Simulation summary

1. PtCoNi2Si2 (space group P4mm), on the lattice of PtPdNi2Si2: DFT-HSE06 lowest ω_opt(Γ) (< 0 if imaginary) 97.23 1/cm
2. Bi4Se4I3Br (space group Cm): HSE06+D3(BJ) enthalpy of formation -0.62 eV/atom
3. RhCu (space group Amm2): DFT-r2SCAN unit-cell parameter a 4.340 Å, lattice parameter b 7.844 Å, c 4.511 Å, volumetric mass density 10.80 g/cc, average nearest-neighbor distance ⟨dNN⟩ 2.596 Å
4. Rb2LuGaBr6 (space group R-3): DFT-HSE06 lowest ω_opt(Γ) (< 0 if imaginary) 15.55 1/cm
5. Nb2Sn (space group Cmmm): DFT-PBEsol (remark: without LO-TO splitting) highest Γ-point phonon frequency 248 1/cm
6. Ga4In2N2Sb3As (space group P1): PET-OMAD-S (machine-learned potential) enthalpy of formation -0.08 eV/atom
7. InAlGa2Se6 (space group Cm): rMS-RPBEl enthalpy of formation -0.51 eV/atom
8. Hf2TiAl (space group P4/mmm): DFT-r2SCAN phonon resistivity ρph perpendicular to c at T = 300 K 45.06 μΩ-cm, c-axis electron-phonon resistivity at 300 K 46.01 μΩ-cm, electron-phonon coupling constant λ 0.476, average distance an electron travels between collisions at 300 K 3.313 nm
9. MgGeN2 (space group P3m1): DFT (LDA) CBM effective mass 0.15 m_0
10. InSbGeTe4 (space group R3m), -2% biaxial strain in the (0001) plane: r²SCAN+rVV10 unit-cell parameter a 4.168 Å, c 41.50 Å, volumetric mass density 6.540 g/cc, average nearest-neighbor distance ⟨dNN⟩ 2.924 Å, shortest Sb–neighbor distance in the first coordination shell 2.963 Å, maximum distance from Sb to its first-shell neighbors 3.186 Å; vs measured: unstrained InSbGeTe4 (trigonal): density 6.4722 g/cm³ (X-ray density from lattice parameters)
11. Co4Al3Ge (space group P4/mmm): AM05 electronic density of states near the Fermi level (within about 0.2 eV) 0.574 states/eV per atom, spin polarization P close to the Fermi level 24.47 %, highest spin magnetic moment among all atomic sites 0.496 μB
12. Hf2NbRh6Zn3 (space group Immm), -1.5% uniaxial strain along [010]: DFT-r2SCAN electronic density of states near the Fermi level (within about 0.4 eV) 0.415 states/eV per atom, total energy per atom referenced to zero strain 1.041 meV/atom, uniaxial stress (tension positive) -1.671 GPa
13. Nb3AlCN (space group P-3m1): HISS computed E_gap 0.00 eV
14. Pb3Hf2O7 (space group I4/mmm): HSE06+BSE refractive index n at 589 nm with electron-hole interaction 2.735
15. Cs2Ag2Cd2Te3Se (space group C2): DFT-HSE06 computed Eg^dir 1.695 eV
16. YPd3Al2 (space group P6/mmm): DFT (LDA) V/N 16.7 Å3/atom
17. CrNi2 (space group P63/mmc): DFT (LDA) (remark: doubtful) net magnetic moment μ 0.00 Bohr magnetons per atom
18. NbPd (space group P4/nmm): SCAN electronic density of states near the Fermi level (within about 0.2 eV) 0.714 states/eV per atom, Fermi velocity averaged over the Fermi surface 3.966 10⁵ m/s
19. HfMnAu4 (space group P4/mmm), at 16 GPa: DFT-PBEsol net magnetic moment μ 0.64 Bohr magnetons per atom
20. LaAgCuGa3 (space group P-6m2): PET-MAD-S 1.6 (machine-learned potential) lowest ω_opt(Γ) (< 0 if imaginary) 64.35 1/cm
21. Ga5N2As3 (space group Imm2): DFT-r2SCAN lowest ω_opt(Γ) (< 0 if imaginary) 73.15 1/cm
22. AgPdSn (space group Pmc21), on the lattice of AgInSn: DFT-PBEsol computed E_gap 0.00 eV
23. GaAlB3N5 (space group R3m): DFT-PBEsol hole eff. mass (directional harmonic avg.) 0.974 m_0, Voigt–Reuss–Hill shear modulus 164.6 GPa, polycrystalline Young's modulus (Hill) 410.5 GPa, elastic constant C11 489.3 GPa, elastic constant C12 165.8 GPa
24. Sr2OIBr (space group Ima2), +1.5% biaxial strain in the (100) plane: MACE-MPA-0 (machine-learned potential) total energy per atom referenced to zero strain 2.052 meV/atom, mean biaxial stress (tension positive) 0.674 GPa